First-principles data

formula	space group	case	functional	remark	activation energy of diffusion at a fixed vacancy concentration [eV]
ScAl	Pm-3m	Cr migration by the vacancy mechanism, on Al's site, paired with a vacancy of Al	optB86b-vdW on r²SCAN geometries	the same calculation in r2SCAN missed its lab check; the whole cell distorts, so it may depend on the cell's size; an upper bound	2.63